{"compound": "low-density amorphous InGaZnO4 (4.75 g/cm³)", "system": "O atom (neighbours Zn at 1.97 Å (which has 3 O), Zn at 2.11 Å (3 O), In at 2.15 Å (5 O), In at 2.16 Å (5 O); 2.72 Å from the defect) at an O vacancy holding one H (charge +1; as H on metal; the missing O was bonded to 1 In and 3 Zn; nearest metals Zn at 1.9 Å, In at 1.9 Å, Zn at 2.0 Å, Zn at 3.1 Å and Zn at 3.2 Å)", "method": "r²SCAN", "remark": "not checked against measurements; a learned potential made the glass; without the cell's charged background, about 0.2 eV higher per unit of positive charge; with the core hole its sign may differ", "initial-state O 1s core-level shift (CLS) from the mean O binding energy in the defect-free film [eV]": 0.29, "ΔEB(O 1s, initial state) with respect to the same site in the defect-free cell [eV]": 0.32}